DFT results

## monoclinic HfO2 (space group P2_1/c), defect pair of a lanthanum substitutional on hafnium and an oxygen-site vacancy (La(Hf)–V(O)), charge -2, spin 1/2, on the O site with 3 Hf at a mean 2.08 Å, about C1 symmetry, nucleus: O with 4 Hf at 2.15 to 2.31 Å, 3.96 Å from the atom with the most spin
HSE06 hybrid DFT results
site-projected net spin of p character (PAW sphere): 0.007 electrons

## loss of one O atom from adsorbed HCHO to the surface, forming CH2* and O*, on Al-terminated Al3Ta(110)
RPBE//rev-vdW-DF2 results
reaction barrier measured from the adsorbed reactant: 0.25 eV
transition-state level on the energy profile, with the gas-phase reactant as zero: -0.61 eV

## the gas-phase dissociative electron attachment e⁻ + SnMeCl3 → SnMeCl2 + Cl⁻
CCSD(T)//ωB97X-D3(BJ) results
remark: not checked against measurements
thermodynamic threshold energy at 0 K: 0.29 eV

## amorphous In-Ga-Zn oxide (In:Ga:Zn = 1:3:6), Zn atom (bonded to 4 O; 3.58 Å from the defect) at interstitial H (charge -1; as H on metal; nearest metals Zn at 1.6 Å, Ga at 2.4 Å, Zn at 2.8 Å, Zn at 2.9 Å and Zn at 3.0 Å)
r2SCAN meta-GGA results
remark: not checked against measurements; a learned potential made the glass; usually not the lowest form at this charge; without the cell's charged background, about 0.2 eV higher per unit of positive charge; with the core hole its sign may differ
initial-state Zn 1s core-level shift (CLS) from the mean Zn binding energy in the defect-free film: 0.14 eV
change in the atom's initial-state Zn 1s binding energy on introducing the defect: -0.22 eV

## Cu(111) (clean surface), reaction HfCp(NMe2)3 → C11H22HfN3* + H* (by C-H scission; HfCp(NMe2)3 = (cyclopentadienyl)tris(dimethylamido)hafnium) at a full inhibitor layer of butanethiol (bound by BuSH → C4H9S* + ½ H2; 6.1 per nm²), less one molecule per cell,, 1.48 nm² surface unit cell
r2SCAN+rVV10 results
remark: not checked against measurements; a surface atom is drawn up, over an unknown barrier; an unconfirmed saddle
apparent barrier (transition state vs. separated reactants): 2.12 eV
activation barrier relative to the adsorbed state: 2.89 eV
ΔE‡ shift of the TS level by the inhibitor (inhibited − uninhibited, best site on each): 2.76 eV

## SiGe (F-43m) with Ga on 3.12% of the Si sites (7.3×10²⁰ cm⁻³), ordered alloy, periodic array of neutral dopants, at the undoped r2SCAN lattice, no spin-orbit coupling
TASK on r2SCAN geometries results
remark: the same calculation in HSE06 missed its lab check
Drude effective mass for an equal density of holes in the rigid bands of the undoped host: 0.293 m₀
unscreened ħω_p (undoped host, rigid bands, same hole concentration): 1.86 eV

## sapphire (Al2O3), ruthenium substitutional on aluminum (Ru(Al)), charge -1, atom: O with 3 Al at 1.80 to 1.92 Å and 1 Ru at 2.07 Å, 2.1 Å from the defect
HSE06 ΔSCF on r2SCAN geometries results
remark: such values missed their lab check
ΔBE(O 1s) vs. defect-free bulk: -0.91 eV

## gas-phase dissociative electron attachment e⁻ + GaH2Et → GaHEt⁻ + H
CCSD(T)//ωB97X-D3(BJ) results
remark: not checked against measurements
thermodynamic threshold energy at 0 K: 2.31 eV

## a-Ga2O3, O atom (neighbours Ga at 1.88 Å (which has 4 O), Ga at 1.89 Å (4 O), Ga at 2.09 Å (4 O); 2.35 Å from the defect) at an O vacancy holding one H (charge 0; as H on metal; the missing O was bonded to 3 Ga; nearest metals Ga at 1.8 Å, Ga at 1.8 Å, Ga at 2.5 Å, Ga at 3.1 Å and Ga at 3.4 Å)
HSE06 on r2SCAN geometries results
remark: not checked against measurements; a learned potential made the glass; this form is never the stable one in HSE06
isotropic hyperfine interaction constant of the ¹⁷O nucleus: -83.0 MHz
¹⁷O hyperfine coupling A_xx (smallest-magnitude principal value): -73.0 MHz
principal ¹⁷O hyperfine coupling constant of intermediate magnitude: -74.0 MHz
¹⁷O HFC tensor principal value of greatest magnitude: -102 MHz

## Si2W (space group I4/mmm), chlorine in an interstitial position (Cl(i))
RPBE + defect scattering theory results
remark: not checked against measurements; only the initial slope, as a whole at.% may add far less
isotropic average of the dilute-limit defect resistivity per at.%: 48.3 μΩ cm per at.%

## the gas-phase reaction Zr(OEt)4 + HF → ZrF(OEt)3 + EtOH
transition-state theory on ωB97M(2)//PBE0-D3(BJ) results
remark: not checked against measurements; the reactants first form a complex; the barrier from the reactants' complex may be much higher
log10 of the effective first-order rate constant in s⁻¹ for 100 Pa of coreactant at 200 °C: 6.8
log10 of the effective first-order rate constant in s⁻¹ for 100 Pa of coreactant at 300 °C: 6.1
log10 of the effective first-order rate constant in s⁻¹ for 100 Pa of coreactant at 400 °C: 5.6

## gaseous triethylamine (NEt3), N atom (bonded to 3 C), molecule in isolation
r2SCAN+rVV10 results
d(N–C): 1.46 Å

## atomic nitrogen overlayer on the ruthenium (0001) surface, 1.02 nm² surface supercell
harmonic free energies on rev-vdW-DF2 results
remark: rough, and ignores reactions
equilibrium coverage at 200 °C and 10 Pa N2: 3.9 per nm²
equilibrium coverage at 300 °C and 10 Pa N2: 3.9 per nm²
equilibrium coverage at 400 °C and 10 Pa N2: 3.9 per nm²

## gaseous SeEtCl, name: chloro(ethyl)selenium
binary-encounter-Bethe (BEB) theory on Hartree-Fock orbitals with an ωB97M-V threshold results
remark: not checked against measurements
total electron-impact ionization cross section Q_ion(70 eV): 12.7 Å²
total electron-impact ionization cross section Q_ion(100 eV): 12.1 Å²
total electron-impact ionization cross section Q_ion(200 eV): 9.29 Å²
total electron-impact ionization cross section Q_ion(500 eV): 5.30 Å²
total electron-impact ionization cross section Q_ion(1000 eV): 3.18 Å²

## BH2 adsorbed on Mo(110) precovered with 5.3 Cl per nm², 1.12 nm² cell
RPBE//rev-vdW-DF2 results
remark: the same calculation in rev-vdW-DF2 missed its lab check on clean surfaces; the layer rearranges into a higher form than its reference, and a lower one may exist
reaction energy of formation from gaseous BH3 and gaseous H2: -1.61 eV
coverage-induced change in adsorption energy from the clean surface (positive if weaker): 0.44 eV

## gaseous Ta(NtBu)(OH)2, name: (tert-butylimido)dihydroxotantalum
ωB97M-V//ωB97X-D3(BJ) results
Ta 5d weight in the excess-electron MO of the relaxed anion: 52 %
Ta 6s weight in the excess-electron MO of the relaxed anion: 43 %
rms radius of the anion orbital holding the extra electron after geometry relaxation: 2.0 Å